Simulation summary

formula	space group	system	lab value	theory	remark	result
ordered In$_{0.5}$Ga$_{1.5}$NSb	C2	Cd substitutional on In, substituted fraction x = 1/4	-	r²SCAN+rVV10+SOC	doubtful: it includes the strain energy of another functional's geometry	substitution energy 0.64 eV
Au$_{3}$Ba$_{2}$Ga$_{4}$Ge	C222	Cd substitutional on Ga (site 2 of 3), substituted fraction x = 1/12	-	SevenNet-0 (machine-learned potential)	-	substitution energy 0.14 eV
ordered Hf$_{0.5}$Ti$_{0.5}$O$_{2}$	Pnc2	-	Hf0.5Ti0.5O2 (orthorhombic, Pbcn): optical gap 3.42 eV (nanostructure, nanocrystalline sputtered film, allowed indirect transition, optical transmission)	HSE06 hybrid DFT	-	computed largest gap near E$_{F}$ 4.909 eV; computed gap between the highest occupied and lowest unoccupied levels 4.909 eV
Co$_{4}$FePd$_{4}$	C2/m	-	-	HSE06 hybrid DFT	-	computed E$_{g}$ 0.00 eV
FeHf$_{2}$V$_{3}$	P6$_{3}$/mmc	(10-10) surface, thickness t = 8.9 Å	-	HSE06 hybrid DFT	-	computed E$_{g}$ 0.00 eV
Sr6Ga5N	R-3c	-	-	HSE06 hybrid DFT	-	D(E) averaged from about 0.4 eV below to about 0.4 eV above E$_{F}$ 0.379 states/eV per atom
Ir2RhAl3	P4/mmm	neutral Ir vacancy, 24-atom cell	-	rev-vdW-DF2	-	D(E) averaged from about 0.4 eV below to about 0.4 eV above E$_{F}$ 0.279 states/eV per atom
NNb$_{3}$	Pnma	-	-	PET-MAD-S 1.6 (machine-learned potential)	-	ΔH$_{f}$ -0.70 eV/atom
CuPtW	P4/nmm	-	-	HSE06 hybrid DFT	-	D(E) averaged from about 0.4 eV below to about 0.4 eV above E$_{F}$ 0.292 states/eV per atom
As$_{2}$In$_{4}$NP	Pmm2	-	-	PET-OMAD-S (machine-learned potential)	-	elastic-constant Debye temperature T$_{D}$ 265.4 K
Cu2WO4	P-1	Be substituting for Cu (site 1 of 5), 1 in 8	-	DFT (PBEsol)	-	net magnetic moment of the simulation cell (spin only) 1 Bohr magnetons
beryllium diphosphide	P4$_{1}$2$_{1}$2	(001) surface, thickness t = 12.7 Å	-	DFT-LDA	-	electron affinity (EA) 4.36 eV
Br$_{6}$Cs$_{2}$Mn	Fm-3m	-	-	HSE06 hybrid DFT	-	cell parameter a 10.93 Å; crystallographic density D$_{x}$ 4.074 g/cm^3; mean nearest-neighbour (NN) spacing 2.779 Å; closest atom–atom distance 2.467 Å
CNb$_{2}$Ti	Pmn2$_{1}$	-	-	PET-MAD-S 1.6 (machine-learned potential)	-	polycrystalline transverse sound velocity 3.282 km/s; elastic-constant Debye temperature T$_{D}$ 444.8 K
La$_{3}$PtTe$_{2}$	-	film with its surfaces parallel to the (100) planes, slab thickness of about 9 Å, indexed in the ordered cell, Te atoms nearest the surface replaced with S	-	HSE06 hybrid DFT	-	E$_{vac}$ − E$_{F}$ 2.73 eV
BiSbZr$_{6}$	Pm-3	neutral Bi antisite on the Sb site, 32-atom supercell	-	r²SCAN+SOC	-	D(E) averaged from about 0.4 eV below to about 0.4 eV above E$_{F}$ 1.233 states/eV per atom
Cs$_{2}$H$_{4}$Pd	P4$_{2}$/mnm	neutral native H interstitial, 28-atom supercell	-	HSE06 hybrid DFT	-	maximum host-atom displacement Δr$_{max}$ 0.054 Å
Co$_{3}$NiPt$_{4}$	I4/mmm	(100) surface, thickness t = 3.8 Å	-	DFT (PBEsol)	-	D(E) averaged from about 0.2 eV below to about 0.2 eV above E$_{F}$ 1.570 states/eV per atom; near-E$_{F}$ spin polarization -70.80 %; largest atomic spin magnetic moment 2.109 Bohr magnetons
ordered Zn$_{0.2}$Hg$_{0.8}$Se$_{0.4}$Te$_{0.6}$	Cm	-	-	DFT (PBEsol)	-	ΔH$_{f}$ -0.25 eV/atom
Ba$_{3}$Fe$_{2}$NbO$_{9}$	P-3m1	-	-	PBEsol+DMFT	-	largest long-lived d-shell local moment in the paramagnetic state 4.216 Bohr magnetons; largest instantaneous d-shell magnetic moment 4.313 Bohr magnetons
Ta3Sn	Pm-3n	Au substituting for Sn, 1 in 8	-	PET-OMat-S (machine-learned potential)	-	substitution energy 0.32 eV
GeMoPt$_{2}$Si$_{2}$	-	film with its surfaces parallel to the (010) planes, with a thickness of about 9 Å, orientation given in the ordered crystal's own axes	-	HSE12s	-	computed E$_{g}$ 0.00 eV
InSbTe$_{4}$	C2/m	(010) surface, thickness t = 8.6 Å	-	r2SCAN meta-GGA	-	E$_{vac}$ − E$_{F}$ 4.99 eV
ordered Mg$_{0.5}$Hg$_{0.5}$S	I-42d	neutral Mg vacancy defect, 40-atom supercell	-	PBEsol+D3(BJ)	doubtful: the moment doesn't fit the electron count, so bands are partly filled on this k-mesh	net magnetic moment of the simulation cell (spin only) 1.239 Bohr magnetons; largest atomic spin magnetic moment 0.107 Bohr magnetons